Simulation summary

We ran PBEsol on Ir_Ru in Al₂NiRu (space group P4/mmm, No. 123) (1 in every 8 substituted) (remark: doubtful: it includes the strain energy of another functional's geometry) and found that its substitution energy is -0.75 eV. When W_Zr in TiZrN₂ (space group P3m1, No. 156) (1 in every 9 substituted) is calculated with PET-MAD-S 1.6 (machine-learned potential), the substitution energy is 2.95 eV. When Bi_Y in YNaS₂ (space group R-3m, No. 166) (1 in every 7 substituted) is calculated with PBE, the substitution energy is 4.47 eV. When Cl_S in MoTiS₂Se₂ (space group P-6m2, No. 187) (1 in every 8 substituted) is calculated with PBE+D3(BJ), the substitution energy is -0.68 eV. When Al_Sn in SnGe₇ (space group Amm2, No. 38) (1 in every 4 substituted) is calculated with MACE-MPA-0 (machine-learned potential), the substitution energy is -0.05 eV. When Bi_Sn in SnHfSi₂O₈ (space group I-4m2, No. 119) (1 in every 4 substituted) is calculated with PBE, the substitution energy is 2.06 eV. We ran PBE+D3(BJ) on substitutional vanadium on the W site (next to 6 S) in WSSe (space group P-6m2, No. 187) (1 in every 8 substituted) and found that its substitution energy is -0.25 eV. We ran r²SCAN+D3(BJ) on As_Se in trigonal Se (1 in every 27 substituted) and found that its substitution energy is 0.52 eV. When Cl_S in Cd₂SSe (space group P4/nmm, No. 129) (1 in every 8 substituted) is calculated with rVV10, the substitution energy is -1.11 eV. When Ca_Sr in Ga₂Sr (space group P6/mmm, No. 191) (1 in every 8 substituted) is calculated with SevenNet-l3i5 (machine-learned potential), the substitution energy is 0.11 eV. When Zr_Hf in Fe₂Hf (space group Fd-3m, No. 227) (1 in every 8 substituted) is calculated with r2SCAN, the substitution energy is 0.17 eV. When Ag_Cu in CuIrBeLi (space group F-43m, No. 216) (1 in every 8 substituted) is calculated with PBEsol, the substitution energy is 0.32 eV. We ran TPSS on Sb substituting for Sn in Sn3SiGe4 (space group P-43m) (1 in 12) (remark: doubtful: it includes the strain energy of another functional's geometry) and found that its substitution energy is 0.64 eV. When Ga_Zn in ZnHgTe₂ (space group R3m, No. 160) (1 in every 7 substituted) is calculated with PET-MAD-S 1.6 (machine-learned potential), the substitution energy is 0.41 eV. We ran PBEsol+D3(BJ) on Ca_Sr (10-fold site) in Sr₄As₂O (space group I4/mmm, No. 139) (1 in every 20 substituted) (remark: doubtful: it includes the strain energy of another functional's geometry) and found that its substitution energy is 0.30 eV. We ran r2SCAN on Ce_In in rhombohedral In₂O₃ (1 in every 12 substituted) (remark: doubtful: it includes the strain energy of another functional's geometry) and found that its substitution energy is -4.27 eV. When Ti_V (site 2 of 2) in a sheet of MoV₂O₈ (1 in every 6 substituted) is calculated with PBE, the substitution energy is 0.66 eV. When Ge substituting for Ga (site 1 of 3) in GaAlN2 (space group Cm) (1 in 9) is calculated with r2SCAN, the substitution energy is 3.18 eV. We ran PBEsol on In substituting for Ge in LiGeTaO5 (space group C2/c) (1 in 4) and found that its substitution energy is 3.29 eV. When Se substituting for S in rock-salt SrS (space group Fm-3m) (1 in 27) is calculated with PBEsol, the substitution energy is 0.33 eV. When Ge_As (next to 1 Ga and 3 In) in GaInAs₂ (space group P3m1, No. 156) (1 in every 18 substituted) is calculated with MACE-MPA-0+D3(BJ) (machine-learned potential), the substitution energy is 0.86 eV. When Zn substituting for Ga in ScGaN2 (space group R-3m) (under +1% of biaxial strain in the (0001) plane ({111} on the underlying cubic axes), 1 in 7) is calculated with PBE, the substitution energy is 1.44 eV. We ran MACE-MPA-0 (machine-learned potential) on C substituting for P in CaCd2P2 (space group P-3m1) (1 in 12) and found that its substitution energy is 3.76 eV. We ran rSCAN on Si substituting for Ge (site 1 of 2) in R8 Ge (space group R-3) (1 in 32) (remark: doubtful: it includes the strain energy of another functional's geometry) and found that its substitution energy is 0.28 eV.